Simulation summary

one-shot HSE06 on r²SCAN+rVV10 orbitals and geometries gives a free-standing (101) film of 6 cation layers cut from tetragonal (P42/nmc) ZrO2 (indexed on a 3.6 × 3.6 × 5.2 Å cell, 1×2 cell, bare) (remark: not checked against measurements; the k-mesh can miss a band edge) an electron affinity from the bulk CBM, averaged over both surfaces of 2.46 eV.

one-shot HSE06 on r²SCAN+rVV10 orbitals and geometries gives an unsupported (100) nanosheet comprising 6 cationic layers of orthorhombic Pca21-HfO2 (c-axis polarization, 1 NH3 added to each side of the slab, in-plane cell area 25 Å²) (remark: not checked against measurements; sensitive to the arrangement of H; the k-mesh can miss a band edge) an EA (bulk band edge, higher-vacuum-level surface) of 1.25 eV and an EA (bulk band edge, lower-vacuum-level surface) of 0.03 eV.

HSE06 on r²SCAN+rVV10 geometries predicts that a substrate-free Hf0.5Zr0.5O2 film 5 cation layers thick, cut parallel to the (011) plane of the non-polar Pbcn crystal (bare slab with cations ordered in alternating Hf and Zr planes, Miller indices for a 4.9 × 5.7 × 5.2 Å cell) (remark: not checked against measurements; it may have no barrier to the lower form; only metastable; the k-mesh can miss a band edge) has an EA (bulk band edge, higher-vacuum-level surface) of 1.36 eV and an EA (bulk band edge, lower-vacuum-level surface) of 1.06 eV.

one-shot HSE06 on r²SCAN+rVV10 orbitals and geometries gives a freestanding TiO2 thin film with (100) surfaces and 4 cation layers derived from the orthorhombic α-PbO2-type structure (Pbcn) (orientation given in the axes of a 4.5 × 5.5 × 4.9 Å cell, both faces clean) (remark: not checked against measurements; one-shot gaps come out too wide in this compound; the k-mesh can miss a band edge) an electron affinity χ (two-surface average) of 4.40 eV and a computed Eg (counting any surface states) of 4.4 eV.

one-shot HSE06 on r²SCAN+rVV10 orbitals and geometries gives a substrate-free film with 6 layers of cations cut parallel to (001) from a theta-phase Al2O3 crystal (C2/m) (2×1 slab supercell, top and bottom each binding 1 H2O per 34 Å² cell, (hkl) in the 11.8 × 2.9 × 5.6 Å setting) (remark: not checked against measurements; sensitive to the arrangement of H; the k-mesh can miss a band edge) an electron affinity from the bulk CBM, averaged over both surfaces of 1.27 eV.

one-shot HSE06 on r²SCAN+rVV10 orbitals and geometries gives a free-standing (001) film of 3 cation layers cut from α-PbO2-type (Pbcn) GeO2 (indexed on a 4.3 × 5.3 × 4.8 Å cell, bare) (remark: not checked against measurements; it may have no barrier to the lower form; only metastable; the k-mesh can miss a band edge) an electron affinity from the bulk CBM, averaged over both surfaces of 4.83 eV.